Computed values

HF-assisted hydrolysis of the Si–Br bond in SiH3-Br in aqueous solution, microsolvated by 3 extra waters, 1 mol/L etchant, associative route
functional: ωB97M-V/SMD//B3LYP-D4
remark: this method missed its lab check; the change with temperature is unreliable; another of the molecules may react from a side branch more easily; another path, with a much lower barrier, may be taken instead; rough, as its top isn't a saddle
Gibbs energy barrier at 80 °C (largest rise from the reactants or any minimum reached first): 38.3 kJ/mol
log10 of the Eyring rate per bond in s⁻¹ (80 °C, 1 mol/L of etchant): 7.2